Simulation summary

monoclinic Pt2Ir4Rh3 (C2/m) | r²SCAN | colour CIELAB (L*): 91 | colour CIELAB (a*): -1 | colour CIELAB (b*): 1 | colour CIELAB (C*): 2